Simulation summary

| Formula | Space group | Case | Theory | Remark | Result |
|---|---|---|---|---|---|
| diamond cubic Si | Fd-3m | Au on Si's site next to interstitial Si, net spin 0 μB at charge +1 and 1 μB at charge 0 | hybrid DFT (HSE06) | it has rearranged away from the named sites; one charge is never the lowest (negative U); such values missed their lab check | reorganization energy in charge state +1, from the optimized geometry of charge state 0 0.12 eV |
| glassy InGaZnO4 | - | In atom (with a share of the trapped electrons; neighbours O at 2.13, 2.20, 2.24, 2.25 and 2.36 Å; nearest metal Ga at 2.97 Å; 2.1 Å from the defect) at an O vacancy with one H 2.4 Å away (charge -1; as H on metal; the missing O was bonded to 3 In and 1 Ga; the metals nearest to the vacant site are Ga at 1.4 Å, In at 1.9 Å, In at 2.1 Å, In at 2.5 Å and Ga at 3.4 Å) | DFT (r2SCAN) | a learned potential made the glass; it may ionize in a larger cell; metals trap two of the electrons, and in HSE06 such forms are almost never as stable as charge +1 | excess s-electron population in the atomic sphere over that of the same atom in the absence of the defect 0.06 |
| diffusion of the pair of substitutional Cl and a vacancy on Co sites along the coincidence interface of Si-terminated CoSi2(111) with β-Si3N4(0001) | - | 4:1 lattice match, 0° rotation, strains of -1.2% and -1.2% in Si3N4 | DFT (r2SCAN) | this method missed its lab check; an idealized interface; depends on the coverage, as the cell is narrow | energy change on moving the defect from bulk CoSi2 to the boundary (negative if energetically favourable) -1.38 eV |
| 4H-SiC | - | defect pair of substitutional boron on the carbon site and substitutional magnesium on the silicon site, 4H polytype, charge 0, spin 1/2, on the hexagonal site of Si and the quasi-cubic site of C, about C1 symmetry, nucleus: C with 4 Si at 1.88 to 1.89 Å, 2.9 Å from the atom with the most spin | r2SCAN on HSE06 geometries | this charge is never the stable one; in a test radical the isotropic part was over 25% off the all-electron value | ¹³C Fermi contact term a 14.0 MHz; dipolar ¹³C hyperfine coupling constant T (A∥ = a_iso + 2T) 6.44 MHz |
| NH2- and NH-covered beta-phase Si3N4(0001) (6.0 and 6.0 per nm², respectively) | - | C atom (in C12H29N3Ta; bonded to 2 H, N and C; one of 4 alike) of the adsorbed product of the step N-H* + Ta(NtBu)(NEt2)3 → N-Ta(NtBu)(NEt2)2* + HNEt2, coverage = 0.67/nm2 | PBEsol ΔSCF on r2SCAN+rVV10 geometries | its lab check passed, but had no case like this; the product may have lower forms | C 1s binding energy (referenced to the vacuum level of the adsorbate-free surface, calibrated to one measured line) 289.99 eV |
| amorphous In-Ga oxide (In:Ga = 2:1) | - | Ga atom (bonded to 5 O; 3.08 Å from the defect) at an O vacancy (charge +2; the missing O was bonded to 3 Ga; nearest metals Ga at 2.2 Å, Ga at 2.5 Å, Ga at 2.6 Å, Ga at 2.8 Å and Ga at 3.1 Å) | HSE06 on r2SCAN geometries | such values missed their lab check; a learned potential made the glass; the structure isn't a minimum in HSE06; the sign means little, as η is near 1 | ⁷¹Ga C_Q -23.0 MHz |
| clean Al(111) | - | band of the umbrella of CH3 bonded to Si (3 modes per cell) at the reacting site before the step SiMe3* → SiMe2* + Me* (earlier: SiMe3(NMe2) dissociates at its bond to NMe2), 1.1 nm² supercell | r2SCAN+rVV10 | such values missed their lab check in r2SCAN+rVV10 | harmonic frequency ω of the band's lowest-frequency mode 1243 cm⁻¹; highest harmonic frequency in the band 1259 cm⁻¹ |
| HfZrO4 | Pc | defect pair of substitutional lanthanum on the zirconium site and substitutional yttrium on the zirconium site, ordered phase of the alloy, minimum-energy defect configuration at each q | hybrid DFT (HSE06) | the pair may not be bound; not checked against measurements | lowest eigenvalue of the elastic dipole tensor in charge state -2, with the Fermi level at the VBM (positive for lattice expansion) 20.1 eV; intermediate principal double-force moment of the defect (elastic dipole, positive = expansive), charge -2, Fermi level at the top of the valence band 32.5 eV; most positive principal value of the elastic dipole tensor for charge state -2, Fermi level pinned at the VBM (positive for an expansive defect) 35.6 eV |
| a-Ga-Zn-O (cation ratio Ga:Zn = 1:1) | - | Zn atom (bonded to 3 O and 1 H; to 4 O without the defect; 1.78 Å from the defect) at an O vacancy holding one H (charge +1; as H on metal; the missing O was bonded to 2 Ga and 1 Zn; nearest metals Zn at 1.9 Å, Ga at 2.0 Å, Ga at 3.1 Å, Zn at 3.3 Å and Zn at 3.5 Å) | HSE06 on r2SCAN geometries | such values missed their lab check; a learned potential made the glass | QCC C_Q for Zn-67 17.1 MHz |
| Si/Ti-terminated Ti5Si3(0001) with adsorbed SiI3N(CH3)2 | - | - | r2SCAN+rVV10//rev-vdW-DF2 | the same calculation in rev-vdW-DF2 missed its lab check on binding energies; run without spin, with rev-vdW-DF2's change with spin added; the program warned about an electronic state | ΔG_ads (harmonic approximation, 200 °C, 10 Pa) -0.47 eV; ΔG_ads (harmonic approximation, 300 °C, 10 Pa) -0.16 eV; ΔG_ads (harmonic approximation, 400 °C, 10 Pa) 0.15 eV |
| pseudomorphic Si0.5Ge0.5 on Si(001) | - | Ge atom (bonded to 2 Si at 2.40 Å and 1 Ge at 2.58 Å; 2.1 Å from the defect's centre; 2.1 Å into the Si0.5Ge0.5 from the interface) at a Ge vacancy (charge 0; 0.7 Å into the Si0.5Ge0.5 from the interface) in a stack | PBEsol ΔSCF on HSE06 geometries | atoms' shifts narrowly missed their lab check; one small model of the interface; includes a wider rearrangement of the stack; atoms move off their sites | Ge 2p CLS vs. the mean BE in the defect-free Si0.5Ge0.5 interior -0.19 eV; initial-state contribution to the Ge 2p core-level shift relative to the mean line position inside defect-free Si0.5Ge0.5 0.07 eV; screening contribution to the Ge 2p core-level shift, referenced to the average inside the Si0.5Ge0.5 without the defect -0.26 eV |
| WF6(g) + 3/2 CH3OH(g) → W(s) + 3/2 CO(g) + 6 HF(g) | - | - | r2SCAN+rVV10//rev-vdW-DF2 | this method missed its lab check, putting depositions too far uphill | electronic energy of reaction 5.62 eV; reaction free energy ΔG(T = 200 °C, pi = 1 bar for each gas) 1.97 eV; reaction free energy ΔG(T = 300 °C, pi = 1 bar for each gas) 1.28 eV; reaction free energy ΔG(T = 400 °C, pi = 1 bar for each gas) 0.58 eV |
| an S vacancy with added Cl near the interface of amorphous SiO2 on monolayer MoS2 | - | 1.5 Å into the monolayer MoS2 from interface 1 | HISS | one site in one model; the same calculation in HSE06 missed its lab check | +1/0 transition energy above the valence-band top of single-layer MoS2 1.25 eV; 0/-1 transition energy above the valence-band top of single-layer MoS2 1.97 eV |
| a-Ga-Zn-O (cation ratio Ga:Zn = 1:2) | - | O atom (bonded to 4 Zn; 3.56 Å from the defect) at interstitial H (charge -1; as a hydroxyl; nearest metals Zn at 2.4 Å, Zn at 2.4 Å, Ga at 2.5 Å, Zn at 2.9 Å and Zn at 3.1 Å) | DFT (r2SCAN) | such values missed their lab check; a learned potential made the glass; metals trap two of the electrons, and in HSE06 such forms are almost never as stable as charge +1; includes a lasting rearrangement of the glass | electric quadrupole coupling constant C_Q of the O-17 nucleus 2.48 MHz; electric field gradient asymmetry parameter 0.88 |
| clean (110) surface of GaAs strained in-plane by +1.5% | - | reaction PH3(g) → PH2* + H* (dissociative adsorption; PH2 goes to the Ga atom and H to the As atom) at two bonded surface atoms (bare Ga and bare As), surface cell area 1.39 nm² | r2SCAN+rVV10 | - | ZPE correction to the activation barrier, relative to the adsorbed state -0.11 eV; change in the transition-state energy on including ZPE, versus separated reactants -0.04 eV; ZPE correction to the adsorption energy of the unreacted adsorbed state 0.07 eV; change in zero-point energy from the separated reactants to the product 0.03 eV |
| hydroxylated anatase TiO2(001), OH_t density = 4.7 nm⁻² (t = terminal) | - | reaction O-H* + SiH3(NiPr2) → O-SiH3* + HNiPr2 (first ligand exchange), surface cell area 1.28 nm² | r2SCAN+rVV10 | - | Si–O distance for the bond formed in the reaction, in the product 1.66 angstrom |
| InSb (F-43m) with Sc replacing 3.12% of the In atoms (4.5×10²⁰ cm⁻³) | - | neutral dopants in a periodic supercell, lattice constants fixed at the undoped r2SCAN+rVV10 values, without SOC | TASK on r2SCAN geometries | not checked against measurements | rms electron–defect scattering matrix element of the dopant multiplied by supercell volume Ω, for q = 0.83 Å⁻¹ at 0.74 eV from the conduction band edge 130 eV Å³ |
| a-In-Ga-O (cation ratio In:Ga = 1:2) | - | O atom (of a hydroxyl; neighbours Ga at 1.97 Å (which has 4 O), In at 2.21 Å (6 O), In at 2.42 Å (6 O); H at 0.995 Å; 1.0 Å from the defect) at interstitial H (charge +1; as a hydroxyl; nearest metals Ga at 2.3 Å, In at 2.6 Å, In at 2.6 Å, Ga at 2.7 Å and Ga at 2.7 Å), 1 eV smearing, energy calibration from the experimental ZnO peak position | r2SCAN with a full core hole | not checked against measurements; a learned potential made the glass | peak photoabsorption cross section in the single-peaked O K-edge spectrum 1.43 Mb |
| clean Ru(0001) | - | band of the skeletal bend at CH bonded to two C, Pt and Ru (mixed with the bend of CH bonded to two C, Pt and Ru; the higher in wavenumber of 2 such; one mode per cell) at the reacting site after the step Pt(MeCp)Me3 → C9H15Pt* + H* (Pt(MeCp)Me3 dissociates at a C-H bond of the ring's methyl), 1.0 nm² supercell | DFT (PBEsol) | such values missed their lab check in r2SCAN+rVV10; the product may have lower forms | harmonic vibrational frequency 857 cm⁻¹ |
| wurtzite AlN | P63mc | defect pair of substitutional zinc on the aluminum site and a nitrogen vacancy defect, charge +1, spin 1/2, about Cs symmetry, nucleus: Zn with 3 N at 1.95 to 1.97 Å, part of the defect, 3.38 Å from the atom with the most spin | r2SCAN on HSE06 geometries | - | ⁶⁷Zn quadrupolar coupling constant CQ 60.4 MHz; spin-up minus spin-down electron count in the atom's Voronoi cell 0.120 electrons |
| W/o-HfO2/W stack in short circuit ((001)-oriented Pca2_1 film, (110)-oriented metal) | - | 8 cation planes thick, bcc W strained to fit the film, abrupt single-domain model, polarization counted from cubic fluorite, with 1/2 O removed for each outermost cation at its top interface, polarized away from the top interface | LDA on r2SCAN+rVV10 geometries | not checked against measurements | ΔΦBn (top interface, vs. stoichiometric interface) -0.03 eV |
| gaseous Al(O2CH) | - | name: (formato)aluminium | binary-encounter-Bethe (BEB) theory on G0W0 levels//ωB97X-D3(BJ) | this method missed its lab check | maximum total electron-impact ionization cross section 8.16 Å² |
| cubic Y2O3 | - | defect pair of substitutional aluminum on the yttrium site and substitutional nitrogen on the oxygen site, charge +4, C1 symmetry, local vibrational mode: the highest of 6 | DFT (r2SCAN) | - | proportion of the vibrational mode's kinetic energy localised on the nitrogen of the defect 0.62; modal KE fraction (O neighbour, 1.33 Å from defect N) 0.28; modal KE fraction (O neighbour, 1.38 Å from defect N) 0.09; angle between ⟨110⟩ and the displacement of the defect N atom 16 ° |
| reaction SiHCl3* → SiHCl2* + Cl* on Si-terminated MnP-type RhSi(011) (axes b < a < c) precovered with 3.8 PF3 per nm² | - | 1.58 nm² surface supercell | rev-vdW-DF2 | this method missed its lab check on clean surfaces' barriers | forward activation barrier from the adsorbed reactant 1.35 eV; TS energy vs. gas-phase reactant 0.96 eV |
| the reaction CCC* → C2* + C* on Al/Co-terminated CoAl(110) | - | - | rev-vdW-DF2 | not checked against measurements; the program warned about an electronic state | ΔE_rxn (species adsorbed separately) -0.07 eV |
| one Pt atom on free-standing pristine monolayer 1H-WSe2, at 4% biaxial tension | - | - | RPBE on r2SCAN+rVV10 geometries | the same calculation in r2SCAN+rVV10 missed its lab check | E_ads at the most favorable site, referenced to the isolated atom, positive for binding 1.82 eV |
| adsorbate-free cubic-phase TaN(100) with structural distortion | - | surface Ta atom (bonded to 5 N, and to N of the adsorbate; 0.6 Å below the adsorbate-free surface's top heavy atom; one of 2 alike) beside intact adsorbed SiH2(NHtBu)2, coverage = 0.65/nm2 | RPBE ΔSCF on r2SCAN+rVV10 geometries | its lab check passed, but had no case like this; the thin slab distorts; the surface is metastable, as it has a lower form; the slab is probably too thin, so it may be 0.4 eV off; its calibration, in a metal, may not carry over | EB(Ta 4f7/2) (EF = 0, calibrated to one experimental line) 23.65 eV |
| Co | Fm-3m | solute Sn on the (111) surface, unreconstructed, with the B step (close-packed, with a triangular microfacet), on the vicinal (332) surface with terraces 11.3 Å wide, one Sn per 7.3 Å of step, with Sn attached to the step as an adatom | DFT (PBEsol) | - | vertical distance above the unrelaxed step edge 0.18 angstrom; lateral position relative to the bulk-terminated step edge (lower-terrace side positive) 2.24 angstrom; nearest Sn–Co separation 2.61 angstrom |
| ZrSi | Cmcm | defect pair of interstitial oxygen and a zirconium vacancy defect | RPBE | not checked against measurements | E_f − E_f,min for O sites, Zr-rich limit bounded by zero native defect formation energy 5.89 eV; E_f − E_f,min for O sites, Si-rich limit bounded by zero native defect formation energy 0.34 eV; E_f − E_f,min for O sites at mid-range chemical potentials 2.38 eV |
| a-In-Zn-O (cation ratio In:Zn = 1:5) | - | In atom (bonded to 6 O; 3.64 Å from the defect) at an O vacancy holding one H (charge -1; as H on metal; the missing O was bonded to 4 Zn; nearest metals Zn at 1.9 Å, Zn at 1.9 Å, Zn at 2.0 Å, Zn at 2.5 Å and In at 3.0 Å) | DFT (r2SCAN) | such values missed their lab check, which had only other elements; a learned potential made the glass; it may ionize in a larger cell; metals trap two of the electrons, and in HSE06 such forms are almost never as stable as charge +1; the sign means little, as η is near 1 | ¹¹⁵In quadrupolar coupling constant C_Q -187 MHz; electric field gradient asymmetry parameter 1 |
| a-In-Zn-O (cation ratio In:Zn = 1:2) | - | O atom (bonded to 1 In and 3 Zn; 3.24 Å from the defect) at an O vacancy with one H 3.9 Å away (charge -1; as H on metal; the missing O was bonded to 1 In and 3 Zn; the metals nearest to the vacant site are In at 1.7 Å, Zn at 1.8 Å, In at 2.4 Å, In at 2.5 Å and Zn at 3.2 Å) | HSE06 on r2SCAN geometries | such values missed their lab check; a learned potential made the glass; it may ionize in a larger cell; metals trap two of the electrons, and in HSE06 such forms are almost never as stable as charge +1; includes a lasting rearrangement of the glass | electric quadrupole coupling constant C_Q of the O-17 nucleus -3.44 MHz |
| alpha-Ge | - | substitutional technetium, ground-state configuration in each charge state | hybrid DFT (HSE06) | - | ε(0/-1) − E_VBM at ΔV/V = -1.5% (hydrostatic) 0.102 eV; ε(0/-1) − E_VBM at ΔV/V = +1.5% (hydrostatic) 0.112 eV; (0/-1) transition level above the valence band maximum under -2% biaxial (001) in-plane strain, for the lowest-energy orientation 0.026 eV; (0/-1) charge transition level above the VBM at -1% strain under uniaxial stress along [110], most favorable defect orientation 0.043 eV; (0/-1) charge transition level above the VBM at +1% strain under uniaxial stress along [110], most favorable defect orientation 0.069 eV |